Computed values

Formula, Space group, Case, Method, Remark, Result
monoclinic SrZnTi2O6(001) slab, #15, "top layer a half layer of O, then a half layer of O, Ti, O, SrZn, O, Ti, 2 O, 2 O and Ti, from the bulk band edges", HSE, -, ionization potential (IP) 7.20 eV
monoclinic RbBe2P3O10, #15, "point defect Cl_O, site 8f at 0.17 0.07 0.86, in the growth that favours it most", r²SCAN with HSE06 band edges, -, E_form (E_F at midgap) 2.00 eV
HfSiO4, I41/amd, P on Si's site next to a vacancy of Hf, HSE, the host may rearrange around P_Si–v_Hf(+1); P_Si–v_Hf can rearrange into a lower defect, total magnetic moment in charge state +1 0 μ_B
monoclinic Cs2Ba3Cu2Sb2S10, #12, "point defect As_S, site 8j at 0.06 0.14 0.74", r²SCAN+rVV10 with HSE06 band edges, further charges may be stable, "ZPL for capture of a valence-band hole (initial charge state -1) 1.29 eV; relaxation energy for hole capture in charge state -1 0.40 eV; ⟨ħω⟩ (h⁺ capture, initial q = -1) 22 meV; lower bound to the Huang-Rhys S factor for hole capture at a centre in charge state -1 18.0; classical energy barrier for hole capture by multiphonon emission at charge -1 0.49 eV; PL band maximum ħω_max for radiative capture of a VBM hole in charge state -1 0.89 eV"
BaSrNF, R3m, "(11-20) surface, ending in BaSrNF over BaSrNF, from the bulk band edges", r²SCAN, -, ionization potential (IP) 2.16 eV
orthorhombic YPtGa(100) slab, #62, "top layer Y, then Ga", r²SCAN, -, change in distance of the outermost Y atoms from the slab midplane on relaxation -0.29 angstrom
zinc blende SiC, -, point defect Co_C, DD-RSH-CAM, further charges may be stable, emission bandwidth at 300 K for electron capture by a center of charge +3 0.37 eV
tusionite (MnSn(BO3)2), -, "(10-14) slab, top layer O, then O and MnSnB2O2", r²SCAN+U, -, surface energy σ 0.97 J/m^2
MgSO4, Cmcm, "Al on Mg's site, in the growth that favours it most", r²SCAN with HSE06 band edges, further charges may be stable, E_form (E_F at midgap) 1.79 eV
orthorhombic BaYCuTe3(130) slab, #63, "top layer Cu, then Ba", r²SCAN+rVV10, -, scalar surface stress ½ Tr f (positive if tensile) 0.6 N/m
triclinic C15H16AgN3O3S(110) slab, #2, "top layer 2 H (out of C2H5S), then a half layer of C, C2H3S (out of C2H5S) and C3H", r²SCAN+rVV10, -, calculated forbidden gap width at the crystal surface 2.90 eV
B-type Y2O3, -, "point defect Ca_Y, site 4i at 0.19 0 0.14", r²SCAN with HSE06 band edges, -, emission bandwidth at 300 K for electron capture by a center of charge 0 0.60 eV
La6WO12, R-3, La on W's site, r²SCAN with HSE06 band edges, further charges may be stable, zero-phonon energy for electron capture at a centre of charge -2 3.48 eV; reorganisation energy λ for electron capture by a centre of charge -2 0.80 eV; mean phonon energy ħω for electron capture at q = -2 50 meV; lower limit on the Huang–Rhys factor for electron capture by a center of charge -2 16.1; classical ΔE_b for nonradiative electron capture at charge -2 2.24 eV; peak emission energy E_em for electron capture at charge -2 (if radiative) 2.68 eV
BN, -, "Fe migration by the interstitial mechanism, hexagonal, charge +1, unpaired electrons: 3", RPA+ on r²SCAN's orbitals, this method missed its lab check, ΔE_m for migration in the (0 0 1) plane 0.34 eV
Co0.5Al1.5O3, #167, random substitutional alloy, r²SCAN, -, heat of mixing 17.6 meV per atom; ΔH_mix/[x(1 − x)] 0.235 eV per shared site; mass per unit volume 4.61 g/cm3; (V − V_Vegard)/V_Vegard 0.3 %
triclinic CaP3, #2, "neutral point defect v_Ca, Ca-rich", r²SCAN, -, ΔE_f without atomic relaxation 4.36 eV; change in total magnetic moment 0.0 μ_B